| crystal | case | theory | remark | E$_{f}$ + E$_{m}$ (lowest formation energy, long-range migration barrier), q = +2 [eV] |
|---|---|---|---|---|
| O-vacancy defect in a-In-Ga-Zn-O of metal composition In:Ga:Zn = 2:1:1 (atomic) | 171-atom supercell, sample 8, E$_{F}$ at the CBM, referenced to ½O$_{2}$ | DD-PBE0 | a learned potential made the glass; not checked against measurements | 4.04 |